DFT results

tetragonal CdZnTe$_2$ (#122) by PET-OMAD-S (machine-learned potential) -> enthalpy of formation -0.39 eV per atom